crystal; symmetry; system; method; remark; result
trigonal Cd5BeS4Te2; P3m1, #156; -; r²SCAN; -; "C33 101.9 GPa; C44 14.07 GPa; Poisson's ratio (Voigt–Reuss–Hill average) 0.355; longitudinal acoustic velocity (polycrystalline average) 3.976 km/s; polycrystalline shear wave velocity 1.887 km/s; Debye temperature from elastic constants 212.0 K"
Ag2HgSnS2Se2; Fmm2; -; GGA-PBEsol; -; "spectral reflectance at 589 nm 27.28 %; index of refraction n for 589 nm light 2.783; index of refraction n for 193 nm light 1.975; 193 nm extinction coefficient 1.860"
Rb2CdGeSe4; I-4; +3% shear strain between [100] and [001]; evGW0@r2SCAN; -; computed lowest direct bandgap 3.151 eV
Co5Ag3; Pmm2; -; TASK; -; net magnetization 1.20 μ_B/atom
tetragonal Ag2Au5Mn; I4/mmm, #139; -; WC; -; net magnetization 0.54 μ_B/atom
rhombohedral Bi2PbS4; R-3m, #166; -3% biaxial strain in the (0001) plane; GW (G₀W₀@r2SCAN); -; computed lowest direct bandgap 1.353 eV
monoclinic Al2GaInBP5; Cm, #8; -; r²SCAN; -; electron band mass 0.36 m_0
tetragonal LaAsO4; I41/amd, #141; -3% biaxial strain in the (001) plane, other dimensions held; MACE-MPA-0+D3(BJ) (machine-learned potential); -; "E_strain 23.30 meV atom⁻¹; average in-plane stress (tensile positive) -9.021 GPa"
HAlSeO5; C2/c; -; HSE; -; cell volume per atom 10.6 Å³ per atom
WIrO4; Cmmm; -; LDA; -; density of electronic states g(E) within roughly 0.2 eV on either side of the Fermi level 0.270 states/eV per atom
Bi2S3; R-3m; at 2 GPa; TASK; -; density of electronic states g(E) within roughly 0.2 eV on either side of the Fermi level 0.119 states/eV per atom
rhombohedral MnGa4CuSe8; R3m, #160; +4.5% biaxial strain in the (0001) plane, other dimensions held; PBEsol+DMFT; -; "maximum PM-phase persistent d-shell moment 3.949 μB; largest instantaneous d-shell magnetic moment 4.067 μB"
rhombohedral Ta5CN4; R-3m, #166; at 1.5 GPa; SOGGA11; -; density of electronic states g(E) within roughly 0.2 eV on either side of the Fermi level 0.351 states/eV per atom
cubic AlInCoRh; F-43m, #216; -; LDA; -; "density of electronic states g(E) within roughly 0.2 eV on either side of the Fermi level 0.624 states/eV per atom; mean magnitude of the group velocity on the Fermi surface 3.303 10⁵ m/s"
monoclinic CrBiCl6; C2, #5; on the lattice of BiCrBr6; HSE; doubtful; hole effective mass (harmonic mean over directions) 7.470 m_0
rhombohedral HfSeHBr; R3m, #160; -; rev-vdW-DF2; -; K0 43 GPa
cubic InRh2Fe; Fm-3m, #225; -; r²SCAN; -; net magnetization 1.12 μ_B/atom
NbMoTi2O8; C222; -4.5% biaxial strain in the (001) plane; r²SCAN; -; "lattice parameter along the a axis 5.246 Å; b 9.351 Å; unit-cell edge length c 5.787 Å; density 4.826 g/cm³; average nearest-neighbor distance 1.960 Å; shortest Nb–X distance (X in the first shell) 1.949 Å"
NaBa2O6Cl; Fm-3m; -; PBE0@PBE; -; computed lowest direct bandgap 3.660 eV
tetragonal Al2NiRu2; I4mm, #107; +1.2% uniaxial strain along [001]; LAK; -; density of electronic states g(E) within roughly 0.2 eV on either side of the Fermi level 0.909 states/eV per atom
orthorhombic Al2In3P3Sb2; Imm2, #44; +0.5% uniaxial strain along [100]; r²SCAN; -; cell volume per atom 27.0 Å³ per atom
Be2GeSiAs4; Fmm2; -; HSE; -; computed energy gap 0.94 eV
orthorhombic Ag2PbGeO4; I222, #23; at 8 GPa; SevenNet-0 (machine-learned potential); -; cell volume per atom 14.1 Å³ per atom
monoclinic MoW3Ge2Si6; Pm, #6; +3% uniaxial strain along [010]; MACE-MPA-0 (machine-learned potential); -; "E_strain 18.67 meV atom⁻¹; uniaxial normal stress (compression negative) 13.98 GPa"